First-principles data

[rev-vdW-DF2] hexagonal GaBC (space group P-6m2) (remark: doubtful: it includes the strain energy of another functional's geometry): enthalpy of formation = 0.20 eV atom⁻¹
[PBE+D3] trigonal ordered Rb0.5Na1.5O (space group P-3m1), on the lattice of RbAg3O2 (remark: doubtful: the gap is so narrow that the bands may be inverted): effective mass of electrons = 0.22 m₀